Computed values

We ran HSE06 on Sr3Cd2As4 in C2/m and found that its theoretical band gap is 0.00 eV. We ran HSE06 on ThHfO4 in C2/c and found that its theoretical least direct gap is 6.51 eV. Experiment gives Li2CO3 (C2/c) a formation enthalpy of -1215.9 kJ/mol (298 K). When zabuyelite (Li2CO3) is calculated with PBE0, the energy of formation is -1.98 eV per atom. When Ta3V2Si3 in P6_3/mcm is calculated with PBE, the energy of formation is -0.61 eV per atom. When GdOsB4 in Pbam is calculated with r²SCAN, the volume is 10.3 Å³ per atom. We ran r2SCAN+rVV10 on BaAuTeF in Cmce and found that its energy of formation is -2.10 eV per atom. When Zn2NBr in Pnma is calculated with PBE, the density is 4.98 g/cm³, the energy above competing phases is -30 meV/atom and the cohesive energy is 2.59 eV/atom. When K2AuSb in Cmcm is calculated with r2SCAN+rVV10, the volume is 32.9 Å³ per atom. We ran r2SCAN+rVV10 on Ta4As2Te3 in R3m and found that its energy of formation is -0.43 eV per atom. When LaHBr2 in P6_3/mmc is calculated with r2SCAN+rVV10, the energy of formation is -1.84 eV per atom. We ran PBE on ReMnB in Pnma and found that its volume is 10.3 Å³ per atom. We ran r2SCAN+rVV10 on alpha-HfNI and found that its energy of formation is -1.68 eV per atom.